Q: What does DFT (r2SCAN) give for the (001) face of Ag8 Au2 In1 [No. 12] (6.2-Å-thick slab)?
A: The density of states within about 0.2 eV of the Fermi level is 0.322 states/eV per atom.

Q: What does hybrid DFT (HSE06) give for the (11-20) face of Hg1 S3 Te1 Zn3 [No. 156] (10.0-Å-thick slab)?
A: The surface energy is 0.16 J/m2.

Task: estimate the MACE-MPA-0+D3(BJ) (machine-learned potential) result for Sr2PbO4-type Cd2SnO4.
Answer: energy of formation -1.56 eV/atom

Q: What does hybrid DFT (HSE06) give for the point defect Al_{Zn} (site 5 of 5) in Mg2 S6 Se1 Zn5 [No. 160] (on 1 of 15 sublattice sites)?
A: The calculated widest gap near the Fermi level is 2.538 eV and the calculated gap between filled and empty levels is 0.000 eV.

Q: What does MACE-MPA-0 (machine-learned potential) give for Nb6CuAs2 [P-62m]?
A: The energy of formation is -0.29 eV/atom.

Q: What does DFT (PBEsol) give for the (100) surface of MgZn2S2Se [Imm2] (3.9 Å film)?
A: The electron affinity is 3.35 eV.

Task: estimate the hybrid DFT (HSE06) result for the point defect V_{Sb}^{0} (site 5 of 6) in Al3 Ga1 In2 Sb6 [No. 6] (pure-element reservoirs, 24-atom supercell) (remark: doubtful: it includes the strain energy of another functional's geometry).
Answer: defect formation energy 3.05 eV

Q: What does optB88-vdW give for the point defect Sn_{Sc} (site 4 of 4) in Al1 N6 Sc4 Y1 [No. 6] (on 1 of 16 sublattice sites) (remark: doubtful: it includes the strain energy of another functional's geometry)?
A: The substitution energy is 5.76 eV.

Task: estimate the DFT (PBEsol) result for PdAu4Ag4 [I4/mmm] (remark: without LO-TO splitting).
Answer: top optical phonon 160 cm-1

Task: estimate the hybrid DFT (HSE06) result for the (10-10) face of N1 O2 Zr8 [No. 164] (11.7-Å-thick slab) (remark: doubtful: it includes the strain energy of another functional's geometry).
Answer: surface energy 1.60 J/m2

Task: estimate the hybrid DFT (HSE06) result for the (100) face of Ge1 K1 N1 O1 [No. 29] (11.5-Å-thick slab).
Answer: calculated smallest direct gap 3.669 eV

Q: What does DFT (PBEsol) give for Cu substituting for Rh in YRh4Ge2 [P42/mnm] (1 in 16)?
A: The density of states within about 0.4 eV of the Fermi level is 0.650 states/eV per atom.

Task: estimate the hybrid DFT (HSE06) result for the (11-20) surface of NiCuAl2 [R3m] (5.5 Å film) (remark: doubtful: it includes the strain energy of another functional's geometry).
Answer: surface energy 1.32 J/m2

Task: estimate the MACE-MPA-0 (machine-learned potential) result for the (100) surface of Ag4Cu3 [C2/m] (9.4 Å film).
Answer: surface energy 0.89 J/m2

Task: estimate the HSEsol result for the (0001) face of Cu3 Si1 [No. 194] (6.1-Å-thick slab) (remark: doubtful).
Answer: density of states within about 0.2 eV of the Fermi level 0.269 states/eV per atom

Q: What does HSEsol give for KHSe3 [P-1]?
A: The calculated band gap is 1.47 eV.